{"compound": "reaction Ni(tmeda)Cl2* → Ni(CH3N(CH2)CH2CH2N(CH3)CH3)Cl2* + H* on Ni/Si-terminated NiSi(111) precovered with 2.6 Si per nm²", "system": "1.54 nm² cell, tmeda: tetramethylethylenediamine", "method": "rev-vdW-DF2", "C-H distance in the transition state (breaking bond) [Å]": 2.07, "magnitude of the transition state's imaginary frequency (rigid slab) [cm-1]": 514, "net Bader charge on the adsorbate in the transition state [e]": -0.52, "zero-point correction to the forward barrier [eV]": -0.20}
{"compound": "Ru(0001): cyclo[C(CHCH2)CHCHCHCH]* → cyclo[C(CHCH)CHCHCHCH]* + H*", "method": "rev-vdW-DF2", "C-H distance in the transition state (breaking bond) [Å]": 1.59, "magnitude of the transition state's imaginary frequency (rigid slab) [cm-1]": 830, "net Bader charge on the adsorbate in the transition state [e]": -0.71, "zero-point correction to the forward barrier [eV]": -0.15}
{"compound": "reaction Ru(tmm)(CO)3* → Ru(CH2C(CH)CH2)(CO)3* + H* on Ru/Si-terminated CsCl-type RuSi(110) precovered with 2.4 tmm per nm²", "system": "1.7 nm² cell, tmm: trimethylenemethane", "method": "rev-vdW-DF2", "C-H distance in the transition state (breaking bond) [Å]": 1.75, "magnitude of the transition state's imaginary frequency (rigid slab) [cm-1]": 651, "net Bader charge on the adsorbate in the transition state [e]": -0.36, "zero-point correction to the forward barrier [eV]": -0.16}
{"compound": "the reaction CH3C(O)O* → CH2C(O)O* + H* on Ni(111)", "method": "rev-vdW-DF2", "C-H distance in the transition state (breaking bond) [Å]": 1.53, "magnitude of the transition state's imaginary frequency (rigid slab) [cm-1]": 841, "net Bader charge on the adsorbate in the transition state [e]": -0.84, "zero-point correction to the forward barrier [eV]": -0.19}
{"compound": "CHNH2(a) → CNH2(a) + H(a) on the Si-terminated (111) face of TiSi2, Strukturbericht C54", "method": "rev-vdW-DF2", "C-H distance in the transition state (breaking bond) [Å]": 1.61, "magnitude of the transition state's imaginary frequency (rigid slab) [cm-1]": 835, "net Bader charge on the adsorbate in the transition state [e]": -1.04, "zero-point correction to the forward barrier [eV]": -0.18}
{"compound": "elementary step CH2CC* + * → CHCC* + H* on NiSi2(111) with Si termination", "method": "rev-vdW-DF2", "C-H distance in the transition state (breaking bond) [Å]": 1.78, "magnitude of the transition state's imaginary frequency (rigid slab) [cm-1]": 944, "net Bader charge on the adsorbate in the transition state [e]": -1.83, "zero-point correction to the forward barrier [eV]": -0.19}
{"compound": "elementary step CHCC* + * → CCC* + H* on NbSi2(10-12) with Si termination", "method": "rev-vdW-DF2", "remark": "the surface itself rearranges", "C-H distance in the transition state (breaking bond) [Å]": 1.72, "magnitude of the transition state's imaginary frequency (rigid slab) [cm-1]": 1021, "net Bader charge on the adsorbate in the transition state [e]": -2.89, "zero-point correction to the forward barrier [eV]": -0.17}
{"compound": "decomposition of adsorbed cyclo[CH2CH2CH2CH2CH2] to adsorbed cyclo[CH2CH2CH2CH2CH] and adsorbed H on Si-terminated tetragonal MoSi2(112)", "method": "rev-vdW-DF2", "C-H distance in the transition state (breaking bond) [Å]": 1.47, "magnitude of the transition state's imaginary frequency (rigid slab) [cm-1]": 1319, "net Bader charge on the adsorbate in the transition state [e]": -0.40, "zero-point correction to the forward barrier [eV]": -0.15}